Calculated properties

When GaCu4 [I-42m, #121] is calculated with PET-OMat-S (machine-learned potential), the formation energy is 0.19 eV per atom.
We ran PET-OMat-S (machine-learned potential) on ErCsS2 [P63/mmc, #194] (remark: not the ground state) and found that its shear modulus (Hill average) is 24.91 GPa, its Young's modulus (Hill average) is 62.36 GPa, its elastic constant C11 is 77.29 GPa, its elastic constant C12 is 24.71 GPa, its elastic constant C13 is 22.20 GPa and its elastic constant C33 is 83.88 GPa.